PET-OMat-S (machine-learned potential) run on Al3PtRu2 [P4/mmm, tetragonal] finished: lowest optical phonon at the zone centre (negative if imaginary) = 85.22 cm⁻¹
PET-OMat-S (machine-learned potential) run on In2MgSr2(100) surface [P4/mbm, tetragonal], slab thickness = 11.9 Å finished: surface energy = 0.52 J/m2
DFT-PBEsol run on CoPd2Al3 [P4/mmm] finished: calculated band gap = 0.00 eV
r2SCAN+D3(BJ)-ATM run on ordered Mg0.5Cd0.5S(11-20) surface [R3m, rhombohedral], slab thickness = 10.2 Å finished: electron affinity = 3.64 eV
DFT-PBEsol run on CaCd2 [P63/mmc], (10-10) surface, 15.4 Å film finished: work function = 3.22 eV
DFT (LDA) run on Ir3Hf2Mg(101) surface [P4/mmm, tetragonal], slab thickness = 6.0 Å finished: density of states within about 0.2 eV of the Fermi level = 0.622 states/eV per atom
DFT-PBEsol run on AlCuIrTi [F-43m, cubic] finished: lowest optical phonon at the zone centre (negative if imaginary) = 108.9 cm⁻¹
DFT-PBEsol run on Zn4Cd3S7 [Cm, monoclinic], neutral Cd vacancy defect (site 1 of 3), 28-atom supercell, elemental reference states finished: formation energy = 3.76 eV
evGW0@r2SCAN run on sellaite (magnesium difluoride) finished: calculated widest gap near the Fermi level = 12.20 eV, calculated gap between filled and empty levels = 12.20 eV [experiment: band gap = 12.2 eV]
PBEsol+DMFT run on Sr4FeSbO8 [Cmmm], N substituting for O (next to 1 Fe), 1 in 16 (remark: not the ground state) finished: largest lasting moment of a d shell in the paramagnet = 4.681 μB, largest instantaneous moment of a d shell = 4.712 μB
DFT (r2SCAN) run on Cu2AgCa2 [C2/c, monoclinic] finished: lattice constant a = 9.865 Å, lattice constant b = 5.632 Å, lattice constant c = 7.871 Å, density = 4.933 g/cm³, mean distance to the nearest neighbour = 2.720 Å, β of the conventional cell = 104.0 °
hybrid DFT (HSE06) run on ZrRhGa [P-62m], (10-10) surface, 12.5 Å film finished: density of states within about 0.2 eV of the Fermi level = 0.465 states/eV per atom
DFT (r2SCAN) run on ordered Mg0.25Hg0.25Zn0.5Te0.25Se0.75 [Cm, monoclinic] finished: electron effective mass = 0.13 m_e
OFR2 run on RhIrSr6 [Amm2, orthorhombic] finished: density of states within about 0.4 eV of the Fermi level = 0.613 states/eV per atom
DFT-PBEsol run on Ca2BiSb [R3m] finished: density of states within about 0.4 eV of the Fermi level = 0.264 states/eV per atom
DFT-PBEsol run on W8Nb2Ta(001) surface [C2/m, monoclinic], slab thickness = 6.9 Å finished: density of states within about 0.2 eV of the Fermi level = 0.922 states/eV per atom
r2SCAN+rVV10 run on HNiOCl(11-20) surface [P63mc, hexagonal], slab thickness = 8.3 Å finished: magnetic moment = 0.50 μB/atom
WC run on CoTi5(10-10) surface [P63/mmc, hexagonal], slab thickness = 4.7 Å finished: work function = 3.13 eV
DFT (r2SCAN) run on Hf2Ta3VC6 [C2/m], (100) surface, 14.1 Å film finished: surface energy = 3.66 J/m2
DFT (r2SCAN) run on Co6IrTa [P4/mmm, tetragonal], neutral Ir-on-Ta antisite, 32-atom supercell, elemental reference states finished: formation energy = 0.46 eV
HISS run on MgWRh2 [P4/mmm], (110) surface, 8.1 Å film finished: work function = 4.69 eV
DFT (r2SCAN) run on PtCaSi(001) surface [P213, cubic], slab thickness = 12.6 Å finished: work function = 3.80 eV
DFT (r2SCAN) run on RbKPdBr4 [Pmmm], I substituting for Br, 1 in 16 (remark: doubtful) finished: calculated widest gap near the Fermi level = 1.930 eV
PET-OMat-S (machine-learned potential) run on MoN [P63/mmc], neutral N vacancy, 32-atom cell, N-rich finished: formation energy = 1.21 eV